First-principles data

F-43m AlAs(110) on F-43m InSb(110) by r2SCAN+rVV10 -> interfacial work of separation 0.646 J m-2, minimum atom–atom distance between film and substrate 2.67 Å, interface dipole potential 0.208 eV
P6/mmm BaAg5(11-21) on I41/a CaWO4(001) by r2SCAN+rVV10 (remark: this method failed a lab check: work of separation) -> interfacial work of separation 0.607 J m-2